Simulation summary

Q: What does HSE06 on r2SCAN geometries give for an O atom (bonded to 2 Ga and 1 Zn; 2.42 Å from the defect) at an O vacancy (charge +2; the missing O was bonded to 2 Ga and 2 Zn; nearest metals Zn at 2.1 Å, Ga at 2.3 Å, Ga at 2.4 Å, Zn at 2.4 Å and Ga at 2.9 Å) in a-InGaZnO4 (low density, 5.53 g/cc) (remark: such values missed their lab check; a learned potential made the glass)?
A: The C_Q (e²qQ/h) of ¹⁷O is 5.20 MHz.

Q: What does HSE06-D3(BJ)//r2SCAN+rVV10 give for the etch step (*O)3SiF + SF4(g) → (*O)2SiF2 + *OSF3 (SF4 breaking the Si-O back bond) on α-cristobalite SiO2(101) surface with 4.9 single silanols/nm² (periodic slab with a lateral area of 1.63 nm²) (remark: not checked against measurements)?
A: The adsorption energy E_ads before reaction (negative = exothermic) is -0.52 eV and the reaction energy from separated reactants to product is 0.62 eV.